DFT results

LiNaSe (F-43m)
functional: DFT (PBE)
minimum optical phonon frequency ω_min at the Γ point (imaginary modes negative): 186.3 cm^-1
⟨ε_∞⟩: 4.064

GaNi2Al (Fm-3m)
functional: DFT (r2SCAN)
minimum optical phonon frequency ω_min at the Γ point (imaginary modes negative): 164.5 cm^-1

NiPS3, sheet, +4.5% biaxial strain in its plane
functional: optB88-vdW
remark: doubtful
minimum optical phonon frequency ω_min at the Γ point (imaginary modes negative): 88.82 cm^-1

BiO6Sr2Ta (I4/m)
functional: SevenNet-l3i5 (machine-learned potential)
minimum optical phonon frequency ω_min at the Γ point (imaginary modes negative): -127.2 cm^-1